Within PBEsol, Ru2BiTiO6 (R3) (+1% biaxial strain parallel to (11-20)) is found to have a density of states within about 0.2 eV of the Fermi level of 0.511 states/eV per atom, a spin polarisation near the Fermi level of -55.07 %, a largest spin moment on one atom of 0.462 μB, an energy relative to the unstrained cell of 0.422 meV/atom and a mean in-plane stress, positive in tension of 1.040 GPa.

Within PBE, CoNiSi2 (Pmc21) (+3% biaxial strain in the (010) plane) is found to have a volume of 12.4 Å³ per atom.